Simulation summary

DFT-r2SCAN predicts that a silver substitutional on indium (AgIn) (site 1 of 2) in tetragonal In3Au4Sb [I4/mmm] (1 in every 12 substituted) has a substitution energy E_sub of 0.78 eV.